Calculated properties

When the recoil ejection of SiF from the surface of (111) face of silicon with F at a coverage of 0.9 nm⁻² substituting for H in an original termination of one H per outermost atom (kick along the outward normal to the group SiF as a whole, which has 3 Si-Si bonds to the surface and whose Si lies 1.63 Å below the highest atom, 1.15 nm² cell at 0 K, one trajectory after a recoil of 8.119 eV) is calculated with r2SCAN molecular dynamics, the normal kinetic energy of SiF at 119.8 fs is 0.69 eV.